DFT results

* interstitial carbon at the Σ3 symmetric tilt grain boundary with (112) boundary plane and [1-10] tilt axis in fluorite CoSi2, areal solute density 1/1.04 nm⁻²: DFT (r2SCAN) (remark: not checked against measurements; it's nearly two separate defects in one place; the fracture surfaces are metastable) free-surface segregation energy from its most stable form, which pushes one Co off its site into an interstice, in bulk CoSi2 (negative if bound) (solute left where the cleavage finds it) -0.79 eV
* interstitial B at the coincidence interface of Si-terminated CoSi2(111) with β-Si3N4(0001), Γ = 1/0.49 atoms/nm², 4:1 interface supercell, twisted by 0°, Si3N4 lattice strained -1.2% and -1.2%: DFT (r2SCAN) (remark: not checked against measurements; an idealized interface, with no sites tried inside the Si3N4; it's nearly two separate defects in one place; depends on the coverage, as the cell is narrow; the fracture surfaces are metastable) free-surface segregation energy from its most stable form, which pushes one Co off its site into an interstice, in bulk CoSi2 (negative if bound) (solute on the CoSi2 fracture surface) -0.27 eV